DFT results

| formula | space group | theory | result |
|---|---|---|---|
| Li7Si2O6(AsO4) | Pmn2_1, no. 31 | r2SCAN | E_f -2.46 eV/atom |
| MnHf2O6 | P42/mnm | PBE | largest atomic magnetic moment 2.44 μB; μ_0M_s 0.00 T; magnetic energy difference ΔE = E_other − EFM (lowest-energy other order) -7 meV per magnetic atom |
| EuPdO2 | P4/mmm | r2SCAN | largest atomic magnetic moment 6.50 μB; μ_0M_s 1.39 T; magnitude of the spin polarization at the Fermi level 85 %; magnetic energy difference ΔE = E_other − EFM (lowest-energy other order) 8 meV per magnetic atom |
| CsAu2Sb | P6_222, no. 180 | HSE06 | net magnetization 0.00 μ_B/atom |
| Cs2PbCuCl6 | I4/mmm, no. 139 | a test of r2SCAN+rVV10's magnetic order (no splitting calculated) | average altermagnetic splitting ⟨ΔE⟩ from HSE06 0.000 eV |
| Li3B13N14 | P2_1, no. 4 | r2SCANh | calculated smallest direct gap 2.96 eV; ρ_calc 2.06 g cm⁻³; ΔE vs. competing phases 40 meV/atom |
| TlAl2AsO6 | Cmcm, no. 63 | r2SCAN+rVV10 | shear elastic modulus 40 GPa; Young's modulus of elasticity 103 GPa |
| Na3FeO4 (sodium ferrate(V)) | P2/c, no. 13 | r2SCAN | mean atomic volume 10.9 Å3/atom |
| WCl4 (tungsten tetrachloride) | P-1, no. 2 | r2SCAN+U+rVV10 | largest atomic magnetic moment 1.20 μB; μ_0M_s 0.00 T; magnetic energy difference ΔE = E_other − EFM (lowest-energy other order) -7 meV per magnetic atom |
| CaSm3N | Pm-3m | PBEsol | Hubbard-I promotion energy of an f electron into empty conduction states 5.1 eV |
| KPbBr3 (potassium lead tribromide) | Cmcm, no. 63 | HSEsol | calculated band-gap energy 3.96 eV |
| LiSr2CoN2 | P4_2/mnm, no. 136 | r2SCAN | largest atomic magnetic moment 1.58 μB; μ_0M_s 0.22 T; magnetic energy difference ΔE = E_other − EFM (lowest-energy other order) 10 meV per magnetic atom |
| K2MnBr6 | Fm-3m, no. 225 | r2SCAN+rVV10 | largest atomic magnetic moment 3.15 μB; μ_0M_s 0.00 T; magnetic energy difference ΔE = E_other − EFM (lowest-energy other order) -7 meV per magnetic atom |
| AuCl2 | P-1 | r2SCAN+D4 | E_f -0.42 eV/atom |
| CsMoCl4 | Amm2, no. 38 | r2SCAN+U | ρ_calc 3.14 g cm⁻³; ΔE vs. competing phases 121 meV/atom |
| NaMnCrS4 | Imma, no. 74 | PBE | largest atomic magnetic moment 3.02 μB; μ_0M_s 0.50 T; magnetic energy difference ΔE = E_other − EFM (lowest-energy other order) 26 meV per magnetic atom |
| FePtGe2 | C2/m, no. 12 | r2SCAN | largest atomic magnetic moment 2.18 μB; μ_0M_s 0.00 T; magnitude of the spin polarization at the Fermi level 0.0 %; magnetic energy difference ΔE = E_other − EFM (lowest-energy other order) -61.4 meV per magnetic atom |
| RbFeCr2O8 | C2/m, no. 12 | r2SCAN | net magnetization 0.00 μ_B/atom |
| loellingite iron diarsenide | - | derived from the RPA on formation and cohesion (on PBEsol's orbitals) | energy of formation of the compound per atom of arsenic at the RPA level -0.43 eV |
| NiUN2Br2 | Pmma, no. 51 | the learned potential PET-OMATPES, at its own relaxed structure and not DFT's | MLIP-relaxed volume 19.41 Å3/atom; MLFF-predicted E_form after MLFF relaxation -0.921 eV/atom; MLIP energy above competing phases (MLIP-relaxed structures) 229 meV/atom |
| MgH2P2O5 | C2, no. 5 | PBE | ρ_calc 1.12 g cm⁻³; cohesive energy of the solid 4.69 eV/atom |
| Ta3IrB6 | Pmmn, no. 59 | PBE | mean atomic volume 9.9 Å3/atom |
| TlPdCrF6 | F-43m | r2SCAN+U fit to orders | spin-wave bandwidth (total-energy mapping method) 109 meV; Weiss temperature θ from a fit to spin-configuration energies 201 K; spin-wave stiffness D from energy mapping 88 meV Å² |
| Li2BaTiSe4 | Fddd | PBE | E_f -1.39 eV/atom |